Calculated properties

1. CsRbTe3 (Cmc21): MS2 computed band gap 0.9 eV
2. (101)-oriented Zr4PtGa surface (P4/mcc), d_slab = 8.4 Å: HSE06 computed band gap 0.0 eV
3. (11-20)-oriented MgHf2C surface (R-3m), d_slab = 4.9 Å: HSE06 computed band gap 0.0 eV
4. (10-10)-oriented hexagonal Ti3Sn surface, d_slab = 10.1 Å: HSE06 computed band gap 0.0 eV
5. HfZrN2O (I4mm): PBEsol0 computed band gap 3.5 eV
6. CdPbS2 (C2/m): DD-RSH-CAM computed band gap 1.3 eV
7. (10-10)-oriented SrPt2CuSi2 surface (P-3m1), d_slab = 7.2 Å: PBEsol computed band gap 0.0 eV
8. ScNbB3 (Cmcm): r2SCAN+D3(BJ) computed band gap 0.0 eV
9. ordered In0.5Ga0.5Bi, (110) film, approximately 13 Å thick, indexed in the ordered unit cell, with As on the outermost Bi sites: WC computed band gap 0.0 eV
10. ordered In0.25Al0.75P (Cm): r²SCAN computed band gap 2.0 eV
11. (10-10)-oriented ZnSnF6 surface (R-3), d_slab = 6.0 Å: HSE06 computed band gap 4.7 eV
12. (010)-oriented Al2B2N3As surface (Cm), d_slab = 5.3 Å: optB88-vdW computed band gap 1.5 eV
13. Pt4Cu3 (I4/mmm), (100) surface, 5.4 Å film: r2SCAN+SOC computed band gap 0.0 eV
14. (100)-oriented SrAc2S2H4 surface (I4/mmm), d_slab = 6.2 Å: HSE06 computed band gap 1.5 eV
15. Sr2NiAuAl4 (Pm): HSE06 computed band gap 0.0 eV
16. (100)-oriented Na3CrO4 surface (I-42m), d_slab = 7.5 Å: r2SCAN+rVV10 (remark: doubtful: the gap is so narrow that the bands may be crossed or inverted) computed band gap 0.0 eV
17. TaAu, (101) film, t_film ≈ 8 Å, surface ∥ parent {221}_cubic, outermost Au → Hg: WC computed band gap 0.0 eV
18. SiO2 (Fd-3m): HSE06 computed band gap 7.2 eV; vs measured: SiO2 (amorphous, fused silica): band gap 9.0 eV (298 K)
19. (010)-oriented YHOS surface (P21/m), d_slab = 9.7 Å: LDA computed band gap 2.7 eV
20. Co10InRh3Ni2 (Pm): HSE12s computed band gap 0.0 eV
21. MgNbPt2 (P4/mmm), (110) surface, 8.1 Å film: PBEsol computed band gap 0.0 eV
22. (001)-oriented Mg4VO5 surface (I4/m), d_slab = 6.4 Å: PBEsol+DMFT (remark: not the ground state) computed band gap 2.1 eV
23. NiSi2, (311) film, with a thickness of about 15 Å: HISS computed band gap 0.0 eV
24. Pb8Sn2S8TeSe (Amm2): r²SCAN computed band gap 0.6 eV
25. Fe2ZnAl (I-4m2): HSE06 computed band gap 0.0 eV
26. (110)-oriented Y4Au3Zn surface (P4/mmm), d_slab = 7.5 Å: HSE06 computed band gap 0.0 eV
27. (001)-oriented CaZnAs surface (C2/m), d_slab = 12.7 Å: HSE06 computed band gap 1.0 eV
28. Ca3IrAl3Si2 (P-62m), (10-10) surface, 5.9 Å film: rMS-RPBEl computed band gap 0.0 eV
29. La3YSb4 (Cmmm): LAK computed band gap 0.0 eV
30. Ag3Zn2F8 (C2/m), (010) surface, 9.6 Å film: HSE06 computed band gap 0.0 eV
31. PdNi4, (100) film, about 7 Å thick ({211} on the underlying cubic axes): PBEsol+SOC computed band gap 0.0 eV
32. (001)-oriented Na3NbSe4 surface (I-43m), d_slab = 11.0 Å: HSE06 computed band gap 2.2 eV